Computed values

Calculations on Bi2SnTe4 (I-4m2) (+0.5% uniaxial strain parallel to [001]) with DFT (PBE) yield an average volume per atom of 36 Å³/atom.